Simulation summary

Task: estimate the r2SCAN meta-GGA result for a self-trapped electron polaron in PtLi2H6 (Fm-3m) (remark: no self-trapped carrier was found).
Answer: trapping energy E_trap 0.00 eV

Task: estimate the r2SCAN meta-GGA result for a randomly mixed alloy of Cu2Hg0.75Mn0.25SnS4 (I-42m).
Answer: mean Hg–S NN distance 2.56 angstrom and mean Mn–S NN distance 2.43 angstrom

Task: estimate the r2SCAN meta-GGA result for a (100)-oriented HfCu2Te3 surface (C2/m) (Cu-terminated, with Te beneath, from the bulk band edges).
Answer: electron affinity 4.33 eV

Q: What does r2SCAN+rVV10 with HSE06 band edges give for N on Se's site in CdInPSe (R3m) (in the growth that favours it most)?
A: The formation energy in the 0 charge state with the Fermi level at the valence band maximum is 3.03 eV and the formation energy in the -1 charge state with the Fermi level at the valence band maximum is 3.08 eV.

Task: estimate the HSE06 hybrid DFT result for a Ga–Mo defect pair (Ga_In–Mo_In) in bixbyite In2O3.
Answer: triple donor level (+3/+2) above Ev 1.67 eV, triple donor level (+3/+2) below Ec 0.93 eV, double donor level (+2/+1) above Ev 2.46 eV and double donor level (+2/+1) below Ec 0.15 eV

Task: estimate the HSE06 hybrid DFT result for Mo substituting for vanadium (Mo_V) in scheelite VLuO4 (remark: further charges may be stable).
Answer: donor level (+1/0) above Ev 3.34 eV and donor ionization energy (+1/0) 0.83 eV

Q: What does r2SCAN with HSE06 band edges give for N vacancy in ZnGa2GeN4 (I-42m) (in equilibrium with the phases into which the crystal would decompose)?
A: The formation energy in the +3 charge state with the Fermi level at the valence band maximum is -0.16 eV, the formation energy in the +2 charge state with the Fermi level at the valence band maximum is 0.06 eV, the formation energy in the +1 charge state with the Fermi level at the valence band maximum is 0.36 eV, the formation energy in the 0 charge state with the Fermi level at the valence band maximum is 2.97 eV and the formation energy in the -1 charge state with the Fermi level at the valence band maximum is 5.92 eV.

Q: What does r2SCAN meta-GGA give for a (001)-oriented alpha-WO3 surface (P4/nmm) (terminated by a half-occupied layer of O, with W beneath, from the bulk band edges)?
A: The valence band maximum below the vacuum level is 7.86 eV.

Task: estimate the r2SCAN with HSE06 band edges result for Li substituting for Mg (Li_Mg) in ordered MgSiAs0.5P1.5 (C2).
Answer: acceptor ionization energy (0/−1) 0.16 eV and acceptor level (0/−1) below Ec 1.77 eV

Task: estimate the r2SCAN meta-GGA result for the (101) surface of Li2CuW2O8 (P-1) (ending in Li over O and O).
Answer: magnetic moment within the atomic spheres of the uppermost Cu atoms 0.68 μ_B

Task: estimate the HSE06 hybrid DFT result for a (021)-oriented Cu2O surface (Cmcm) (terminated by a half-occupied layer of Cu, with Cu and O beneath, from the bulk band edges).
Answer: electron affinity 3.73 eV
In the lab, Cu2O (cuprite, Pn-3m) shows an electron affinity of 3.3 eV (approximate).

Task: estimate the r2SCAN meta-GGA result for the (0001) surface of MgRh2SnO6 (R3) (ending in Rh over 3 O and Mg, from the bulk band edges).
Answer: electron affinity 4.42 eV